First-principles data

FePtNi2(100) (I-4m2), 5.4 Å slab by GGA-PBEsol => magnetic moment 1.24 μB/atom
MnS6F2 (C2/m), 2D form, layer number N = 1 by r2SCAN+D3(BJ) (remark: not the ground state) => magnetic moment 0.56 μB/atom
NdY3S6 (P21/m), (010) surface, 5.9 Å film by HSE => magnetic moment 0.30 μB/atom
Rb2VF2Cl4 (C2/m) by r²SCAN => magnetic moment 0.11 μB/atom
IrIn2BiO8 (Cmmm) by optB88-vdW (remark: not the ground state) => magnetic moment 0.10 μB/atom
HfVSnS6 (Cm), 2D form, layer number N = 1 by rVV10 => magnetic moment 0.11 μB/atom
VO2 (P-1) by DFT-LDA => magnetic moment 0.33 μB/atom
Co2PdPtNi5 (Cm) by PBEsol+SOC => magnetic moment 0.84 μB/atom